ordered Mn₂FeAl₀.₅Ga₀.₅ [Pmmm] ((1,1) superlattice) was studied in DFT (PBEsol), where its density of states within about 0.4 eV of the Fermi level equals 0.900 states/eV per atom, its spin polarisation near the Fermi level equals 11.61 % and its largest spin moment on one atom equals 1.904 μB.

C2 Ga1 Ge1 Mn2 Zr2 [P6̄m2] ((1,1) superlattice) was studied in DFT (PBEsol), where its density of states within about 0.4 eV of the Fermi level equals 0.534 states/eV per atom, its spin polarisation near the Fermi level equals -10.11 % and its largest spin moment on one atom equals 1.370 μB.

Within OFR2, Nb3 Ru1 [Cmcm] is found to have a density of states within about 0.4 eV of the Fermi level of 0.637 states/eV per atom.

Within DFT (r2SCAN), B1 C1 La1 Rh1 [P4/nmm] is found to have a density of states within about 0.4 eV of the Fermi level of 0.607 states/eV per atom.

Within AM05, CdO [Fm-3m] is found to have a density of states within about 0.4 eV of the Fermi level of 0.299 states/eV per atom.

Ir1 Rh1 Ta1 Zn1 [I4̄m2] was studied in DFT (LDA), where its density of states within about 0.4 eV of the Fermi level equals 0.309 states/eV per atom.

Au1 Ba1 Ga1 [Pnma] was studied in DFT (LDA), where its density of states within about 0.4 eV of the Fermi level equals 0.528 states/eV per atom.

Ge1 La2 Lu2 O1 Si1 [I4mm] ((1,1) superlattice) was studied in DFT (LDA), where its density of states within about 0.4 eV of the Fermi level equals 0.751 states/eV per atom.

Within DFT (r2SCAN), Fe3 Ni1 Pd2 Pt2 [P4/nmm] ((2,2) superlattice) is found to have a density of states within about 0.4 eV of the Fermi level of 0.626 states/eV per atom, a spin polarisation near the Fermi level of -56.61 %, a largest spin moment on one atom of 3.462 μB and an orbital moment of the most magnetic element of 0.059 μB.

Ir1 P1 Ta1 [Pnma] was studied in DFT (r2SCAN), where its density of states within about 0.4 eV of the Fermi level equals 0.621 states/eV per atom.

Within DFT (r2SCAN), Co1 Ga1 Mn1 Ti1 [F4̄3m] (remark: doubtful) is found to have a density of states within about 0.4 eV of the Fermi level of 0.913 states/eV per atom, a spin polarisation near the Fermi level of -41.38 % and a largest spin moment on one atom of 3.192 μB.

Within DFT (PBEsol), Co2 Pt1 Ti1 [P4/mmm] is found to have a density of states within about 0.4 eV of the Fermi level of 0.944 states/eV per atom and a largest spin moment on one atom of 1.004 μB.

Within OFR2, C2 Cr2 Mo1 Ta1 [Pm] is found to have a density of states within about 0.4 eV of the Fermi level of 0.762 states/eV per atom.

Ti6SnPb [P-3] (3 + 3 superlattice) was studied in rMS-RPBEl, where its density of states within about 0.4 eV of the Fermi level equals 1.407 states/eV per atom.

Within vdW-DF2, Cr2 Te4 Ti1 [C2/m] is found to have a density of states within about 0.4 eV of the Fermi level of 0.532 states/eV per atom, a spin polarisation near the Fermi level of 41.72 % and a largest spin moment on one atom of 3.216 μB.

1T-MnSe₂ was studied in LDA (VWN), where its density of states within about 0.4 eV of the Fermi level equals 0.641 states/eV per atom, its spin polarisation near the Fermi level equals -26.91 % and its largest spin moment on one atom equals 2.865 μB. Measurements on MnSe2 (cubic, Pa-3) find an ordered moment of 5 μB (for Mn, 4.2 K).

Within DFT (PBEsol), Sc2Ag2Cu2InGa [P-4m2] (1 + 1 superlattice) is found to have a density of states within about 0.4 eV of the Fermi level of 0.376 states/eV per atom, a shear modulus (Hill average) of 33.92 GPa, a Young's modulus (Hill average) of 92.15 GPa, a Poisson's ratio (Hill average) of 0.358, a longitudinal speed of sound in a polycrystal of 4.447 km/s and a transverse speed of sound in a polycrystal of 2.090 km/s.

B1 Sc2 [Fd3̄m] was studied in MGGAC, where its density of states within about 0.4 eV of the Fermi level equals 0.887 states/eV per atom.

ordered In₂Te₀.₅S₀.₅ [Cm] ((1,1) superlattice) was studied in DFT (PBEsol), where its density of states within about 0.4 eV of the Fermi level equals 0.320 states/eV per atom.

Fe1 Ni2 Pt1 [I4̄m2] was studied in DFT (LDA), where its density of states within about 0.4 eV of the Fermi level equals 1.116 states/eV per atom, its spin polarisation near the Fermi level equals -35.80 % and its largest spin moment on one atom equals 2.907 μB.

Within DFT (PBEsol), BaSrMg2Si2 [P4mm] is found to have a density of states within about 0.4 eV of the Fermi level of 0.167 states/eV per atom.

Within HISS, MoNi3Cu2Pd2 [Pmm2] (1 + 1 superlattice) is found to have a density of states within about 0.4 eV of the Fermi level of 0.512 states/eV per atom.

Within DFT (r2SCAN), Bi1 Lu1 O2 Y1 [Cmmm] ((1,1) superlattice) is found to have a density of states within about 0.4 eV of the Fermi level of 0.112 states/eV per atom.

Within rSCAN, Co2 Mn1 Mo1 Ni4 [P4/mmm] ((2,2) superlattice) is found to have a density of states within about 0.4 eV of the Fermi level of 0.808 states/eV per atom, a spin polarisation near the Fermi level of -10.07 % and a largest spin moment on one atom of 3.503 μB.

Within hybrid DFT (HSE06), HfInN2 [P4/mmm] (1 + 1 superlattice) is found to have a density of states within about 0.4 eV of the Fermi level of 0.237 states/eV per atom.

Within MS-B86bl, rocksalt HgS is found to have a density of states within about 0.4 eV of the Fermi level of 0.414 states/eV per atom.

Within DFT (r2SCAN), Ta2Mo2CoIrRh2 [Pmmm] (2 + 2 superlattice) is found to have a density of states within about 0.4 eV of the Fermi level of 0.792 states/eV per atom.

YZn2Al2 [P4/nmm] was studied in DFT (PBEsol), where its density of states within about 0.4 eV of the Fermi level equals 0.265 states/eV per atom.

Pd5 Sn1 [Cmmm] was studied in DFT (PBEsol), where its density of states within about 0.4 eV of the Fermi level equals 0.761 states/eV per atom.

C2 Hf1 N2 Ta1 Ti2 [Cm] ((1,1) superlattice) was studied in DFT (PBEsol), where its density of states within about 0.4 eV of the Fermi level equals 0.343 states/eV per atom and its highest zone-centre vibration of the computed cell equals 679.3 cm⁻¹.

Au1 Ti3 [P4/mmm] was studied in DFT (r2SCAN), where its density of states within about 0.4 eV of the Fermi level equals 0.943 states/eV per atom.

Within DFT (r2SCAN), S1 Ti1 [P6̄m2] is found to have a density of states within about 0.4 eV of the Fermi level of 0.274 states/eV per atom.